First-principles data

| Compound | Space group | Case | Theory | Result |
|---|---|---|---|---|
| Cr2Te2BrI | Pmm2 | - | rVV10 | average volume per atom 28.6 Å3/atom |
| MgCd5S2Se4 | R3, No. 146 | point defect Zn_Cd (next to 1 S and 3 Se), 1 in 10 | r2SCAN | computed largest energy gap near the Fermi level 1.632 eV; computed gap between the highest occupied and lowest unoccupied levels 1.632 eV |
| Ca5Ir3O12 | P-62m, No. 189 | point defect Na_Ir, 1 in 6 | r2SCAN | substitution energy 1.69 eV |
| RhB | P63/mmc | (10-10) surface, 5.8 Å film | r2SCAN | γ_surf 2.54 J/m2 |